{"formula": "wurtzite Al0.75Sc0.25N containing 2.08 at.% boron relative to total cations", "case": "zero external stress, random alloy modelled by one Al35Sc12BN48 SQS", "xc": "r²SCAN+rVV10", "crystal density [g/cm³]": 3.375, "effective polar phonon wavenumber perpendicular to c [1/cm]": 620, "effective polar phonon frequency along c [1/cm]": 516}
{"formula": "amorphous Ga2O3", "case": "O atom (neighbours Ga at 1.84 Å (which has 3 O), Ga at 1.88 Å (5 O), Ga at 1.98 Å (3 O); 2.39 Å from the defect) at an O vacancy holding one H (charge 0; as H on metal; the missing O was bonded to 3 Ga; nearest metals Ga at 2.2 Å, Ga at 2.4 Å, Ga at 2.6 Å, Ga at 3.1 Å and Ga at 3.3 Å)", "xc": "LAK on r²SCAN geometries", "remark": "a learned potential made the glass; this form is never the stable one in HSE06", "spin-up minus spin-down s-electron count in the atomic PAW sphere [electrons]": 0.009, "p-projected spin density integrated over the atomic PAW sphere [electrons]": 0.052}
{"formula": "amorphous HfO2 surface bearing 6.7 OH groups per nm²", "case": "reaction Ru(tmm)(CO)3 → Ru(tmm)(CO)2* + CO (Ru(tmm)(CO)3 = tricarbonyl(trimethylenemethane)ruthenium) at a full inhibitor layer of acetic acid (bound by AcOH + OH* → C2H3O2* + H2O; 6.7 per nm²), 1.19 nm² supercell", "xc": "optB88-vdW//r²SCAN+rVV10", "remark": "not checked against measurements; a structure isn't fully relaxed; a surface atom is drawn up, over an unknown barrier; from a constrained structure, not a true saddle; one patch of a glass that a learned potential made; other bonds change too", "saddle-point energy relative to the isolated reactants [eV]": 3.67, "ΔE‡ (from the adsorbed state) [eV]": 4.49, "E_TS(inhibited) − E_TS(uninhibited), each at its best site [eV]": 3.10}
{"formula": "β-N4Si3", "case": "nitrogen-site vacancy, charge +2, spin 1/2, on the N site with 3 Si at a mean 1.73 Å, about Cs symmetry, nucleus: Si with 4 N at 1.72 to 1.76 Å, 2.96 Å from the atom with the most spin, mean of 4 alike", "xc": "PBEsol on HSE06 geometries", "remark": "this charge is never the stable one; the isotropic part lacks core polarization", "²⁹Si a_iso [MHz]": -6.27, "anisotropic ²⁹Si hyperfine constant b (A∥ = a + 2b) [MHz]": -0.32}
{"formula": "reaction SiF2(GeH3)2 + H2O2 → SiF2(GeH3)(OGeH3) + H2O in aqueous solution", "case": "un-ionized molecules at 1 M in pure water, without explicit solvation", "xc": "ωB97M-V/SMD//B3LYP-D4", "remark": "checked against only a few measurements", "Δ_rG(25 °C) [kJ mol⁻¹]": -476.2, "Δ_rE (electronic) [kJ mol⁻¹]": -493.1}
{"formula": "tellurium-doped Hf0.5Zr0.5O2, antipolar orthorhombic phase (Pbca), dopant concentration 3.12% of cation sites", "case": "zero external stress, random alloy modelled by one Zr16Hf15TeO64 SQS", "xc": "HSE06 on r²SCAN+rVV10 geometries", "remark": "not checked against measurements", "offset of the highest occupied level from that of the polar Pca2_1 phase, aligned at the anions [eV]": 0.04, "lowest unoccupied level relative to that of the polar Pca21 phase, aligned at the anions [eV]": -0.16}
{"formula": "reaction Rh(C2H4)2(acac)(g) + 9/2 CH3CH(CH3)OH(g) → Rh(s) + Hacac(g) + 9/2 CH3C(CH3)O(g) + 4 CH4(g)", "case": "Hacac: acetylacetone (enol), acac: acetylacetonate", "xc": "optB88-vdW//rev-vdW-DF2", "remark": "this method missed its lab check, putting depositions too far uphill", "E_elec(products) − E_elec(reactants) [eV]": -1.50, "Gibbs free energy of reaction at 200 °C and 1 bar partial pressure of each gas [eV]": -5.13, "Gibbs free energy of reaction at 300 °C and 1 bar partial pressure of each gas [eV]": -5.78, "Gibbs free energy of reaction at 400 °C and 1 bar partial pressure of each gas [eV]": -6.42}
{"formula": "H-capped silicon (100)-(2×1) surface, one H on each atom of the dimers", "case": "3-hexyne adsorbed, 10 Pa gas pressure, 1.18 nm² cell", "xc": "transition-state theory on ωB97M-V//r²SCAN+rVV10", "remark": "not checked against measurements", "log10(equilibrium coverage) of the molecularly adsorbed species at 250 °C, as a fraction of sites and with reactions neglected": -8.6}